Simulation summary

Crystal; Space group; System; Functional; Remark; Surface energy [J/m²]; observed
(010)-oriented monoclinic Ca2Ge2Se3Te3 surface; Cm, #8; t_film = 7.2 Å; PET-OMAD-S (machine-learned potential); -; 0.3; -
AgReO4; I41/a; (001) surface, 5.7 Å film; r2SCAN; -; 0.3; -
(110)-oriented tetragonal TiMo4 surface; I4/m, #87; t_film = 10.0 Å; LDA; doubtful: it includes the strain energy of another functional's geometry; 3.7; -
zinc-blende ZnS; F-43m; (110) surface, 17.1 Å film; Stillinger-Weber (force field); -; 1.2; -
AuIn; P4/mmm; (110) surface, 13.4 Å film; PBE; -; 0.3; -
(010)-oriented orthorhombic NiAsP surface; Pca21, #29; t_film = 16.7 Å; LDA; doubtful: it includes the strain energy of another functional's geometry; 1.1; -
(100)-oriented MnP-type nickel monosilicide surface; -; t_film = 5.2 Å; PBEsol; doubtful: it includes the strain energy of another functional's geometry; 2.4; -
(110)-oriented zincblende zinc telluride surface; -; t_film = 17.5 Å; PBE+D3; doubtful: it includes the strain energy of another functional's geometry; 0.4; surface energy = 0.56 J/m² ((110) face, fracture energy, fracture experiments)
(11-20)-oriented trigonal Zn3SeTe2 surface; P3m1, #156; t_film = 8.4 Å; RPBE; doubtful: it includes the strain energy of another functional's geometry; 0.2; -
(001)-oriented rocksalt yttrium monosulfide surface; -; t_film = 16.4 Å; PET-OMat-S (machine-learned potential); -; 0.4; -
(001)-oriented tetragonal CoAl2 surface; I4/mmm, #139; t_film = 12.4 Å; EAM (force field); -; 1.2; -
(001)-oriented tetragonal lanthanum dicarbide surface; I4/mmm, #139; t_film = 13.1 Å; PBE+rVV10L; doubtful: it includes the strain energy of another functional's geometry; 1.0; -
GeSiO4; C2221; (110) surface, 5.1 Å film; PBE; -; 0.6; -
(11-20)-oriented rhombohedral In2GaAl2P5 surface; R3m, #160; t_film = 4.0 Å; PBEsol; -; 0.7; -
(11-20)-oriented rhombohedral HfZrCN surface; R3m, #160; t_film = 9.7 Å; PBE; doubtful: it includes the strain energy of another functional's geometry; 3.1; -
(110)-oriented tetragonal HfTiN2 surface; P4/mmm, #123; t_film = 10.9 Å; PBEsol; -; 1.5; -